HSE run on zinc(II) oxide, Vac_O–Vac_O center, charge +1, spin 1/2, about C1 symmetry, nucleus: Zn with 3 O at 1.93 to 1.94 Å, 3.35 Å from the atom with the most spin (remark: this charge is never the stable one; the isotropic part lacks core polarization) finished: principal ⁶⁷Zn hyperfine value (smallest in size) = 65.2 MHz, principal ⁶⁷Zn hyperfine value (middle in size) = 65.5 MHz, principal ⁶⁷Zn hyperfine value (largest in size) = 81.5 MHz
HSE run on indium gallium zinc oxide (P2/m), N_O–Zn_Ga center, Ga and Zn ordered in rows, charge +1, spin 1/2, on the O site with 2 Ga and 2 Zn at a mean 1.99 Å, about Cs symmetry, nucleus: Zn with 4 O at 1.98 to 2.20 Å and 1 N at 2.20 Å, 2.2 Å from the atom with the most spin, mean of 2 alike (remark: this charge is never the stable one; the isotropic part lacks core polarization) finished: principal ⁶⁷Zn hyperfine value (smallest in size) = 7.56 MHz, principal ⁶⁷Zn hyperfine value (middle in size) = 8.77 MHz, principal ⁶⁷Zn hyperfine value (largest in size) = 19.3 MHz